Computed values

PBEsol ΔSCF on r²SCAN+rVV10 geometries predicts that a surface Zn atom (bonded to 4 O; 1.3 Å below the adsorbate-free surface's top heavy atom) beside intact adsorbed H2S on hydroxylated wurtzite ZnO(0001) surface with 5.6 OH per nm² in bridge sites (surface coverage 0.92 nm⁻²) (remark: its lab check passed, but had no case like this; the slab has an unscreened polarization field; the slab's own field lowers the top's lines by roughly 0.2 eV against the substrate's; its calibration, in a metal, may not carry over; at best metastable, as a reacted form is lower; a bond of the surface opens) has a Zn 2p3/2 core ionization energy (relative to the vacuum level of the surface with no adsorbate, calibrated using one experimental peak) of 1024.65 eV.